{"compound": "reaction Zr(N(CH3)2)3(Cp)* → Zr(N(CH3)2)2(Cp)* + N(CH3)2* on Al-terminated D023-ZrAl3(110)", "method": "r²SCAN+rVV10//rev-vdW-DF2", "remark": "the same calculation in rev-vdW-DF2 missed its lab check", "forward barrier Ea,fwd, referenced to the adsorbed reactant [eV]": 0.20, "transition-state energy referenced to the vapour-phase reactant [eV]": -1.63}
{"compound": "Ru", "space_group": "P63/mmc", "system": "Cu-S pair (Cu on Ru's site and S on Ru's site), 96-site supercell, 2.36 Å apart, on lattice sites 2.71 Å apart, sharing 4 host neighbours", "method": "r²SCAN", "d_min(S-Ru) [Å]": 2.39, "displacement of S from the ideal lattice site [Å]": 0.52}